Crystal & Space group & Theory & Effective mass of electrons [m0] \\
\hline
monoclinic C2H7NO3S & P21/c, no. 14 & r²SCAN+rVV10 & 1.20 \\
monoclinic K2Mn2C12O12·2H2O & P21/c, no. 14 & r²SCAN+rVV10 & 39.00 \\
triclinic NiBa2Te4O10Cl2 & P-1, no. 2 & r²SCAN+U & 3.00 \\
orthorhombic FeCsS2 & Immm, no. 71 & r²SCAN+rVV10 & 6.00 \\
monoclinic SrEuCN2Cl2 & Cm, no. 8 & DFT (r2SCAN) & 0.63 \\
rhombohedral Na6OBr4 & R-3c, no. 167 & DFT (r2SCAN) & 0.36 \\
monoclinic MgNa4H6 & Cc, no. 9 & DFT (r2SCAN) & 1.40 \\
BaSrMgSbAs & Cmc21 & r²SCAN+rVV10 & 0.43 \\
monoclinic C16H18 & P21/c, no. 14 & r²SCAN+rVV10 & 1.60 \\
monoclinic C8H12N2S4 & P21/c, no. 14 & r²SCAN+rVV10 & 3.10 \\
Ta3SeCl7 & P3m1 & r²SCAN+rVV10 & 2.80 \\
orthorhombic SnPbS2 & Pmc21, no. 26 & r²SCAN+rVV10 & 0.24 \\
hexagonal CsPuO5C & P63/mmc, no. 194 & DFT (r2SCAN) & 9.90 \\
monoclinic NpY2Li3Te6 & C2/m, no. 12 & r²SCAN+rVV10 & 0.39 \\
hexagonal ThRaN2 & P63/mmc, no. 194 & DFT (r2SCAN) & 0.44 \\
tetragonal ThInNS2 & P4/nmm, no. 129 & DFT (r2SCAN) & 0.91 \\